Formula, Symmetry, Case, Method, Remark, Result
Fe2Co4AlGaC2, "I4/mmm, no. 139", -, DFT-HSE06, doubtful, formation energy 0.0 eV per atom
Y2La4Pd3Pt3, "I4/mmm, no. 139", -, DFT-PBEsol, -, elastic constant C33 130.6 GPa; elastic constant C44 17.94 GPa; Poisson's ratio (Hill average) 0.397; longitudinal speed of sound in a polycrystal 3.465 km/s; transverse speed of sound in a polycrystal 1.430 km/s; elastic Debye temperature 170.7 K
Sc2InSe, "R-3m, no. 166", -, r2SCAN+SOC, -, density of states within about 0.2 eV of the Fermi level 0.531 states/eV per atom; mean Fermi velocity 4.045 10⁵ m/s
CsKAuAs, Ama2, -, r2SCAN+SOC, -, mean electron effective mass 0.67 electron masses
As4Se3SCl4, "Cm, no. 8", -, DD-RSH-CAM, -, calculated band gap 1.9 eV
GeBi2S4, "R-3m, no. 166", P = 1.5 GPa, r2SCAN+rVV10, -, lattice constant a 3.932 Å; lattice constant c 36.80 Å; density 6.257 g/cm³; mean distance to the nearest neighbour 2.706 Å; mean distance from the S site to its first shell of neighbours 2.790 Å
MgZnPb2As4, "I-4, no. 82", "ε_[100] = +2.4%, uniaxial", PET-OMat-S (machine-learned potential), -, volume 29 Å³ per atom
BaBiSbO6, P312, -, DFT-PBEsol, -, calculated smallest direct gap 1.982 eV